Simulation summary

With LDA+SOC, we obtain for LaRh3In4 (#229) (remark: doubtful: it includes the strain energy of another functional's geometry) an enthalpy of mixing ΔH_mix from the Pm-3m end members RhIn and LaIn of 522.6 meV per atom.